{"compound": "Mg14ZnAl", "space_group": "Amm2", "system": "neutral V_Mg (site 3 of 7), 32-atom cell, chemical potentials of the pure elements", "method": "DFT-PBE", "remark": "doubtful", "formation enthalpy [eV]": 0.70}
{"compound": "Cu", "system": "neutral O_i, 27-atom cell, chemical potentials of the pure elements", "method": "PBE+D3(BJ)", "remark": "doubtful: it includes the strain energy of another functional's geometry", "formation enthalpy [eV]": 0.56}